Simulation summary

Hf4GaSiC2 (P-6m2) by DFT (r2SCAN) => electric field gradient V_zz at Ga -16.4 ×10²¹ V/m², η_Q(Ga) 0.00, absolute value of the nuclear quadrupole coupling constant of gallium 68.0 MHz, highest nuclear quadrupole resonance frequency of gallium 34.0 MHz, electric field gradient V_zz at Si -8.33 ×10²¹ V/m², η_Q(Si) 0.00
ZrSnSe3S (Pmn21) by r2SCAN+rVV10 => electric field gradient V_zz at S 5.59 ×10²¹ V/m², η_Q(S) 0.16, absolute value of the nuclear quadrupole coupling constant of sulfur 9.38 MHz, highest nuclear quadrupole resonance frequency of sulfur 4.71 MHz